Within MACE-MPA-0 (machine-learned potential), the Ru-Co-Pd compound Ru2Co3Pd2 in C2/m, #12 is found to have an average volume per atom of 13.2 A^3/atom.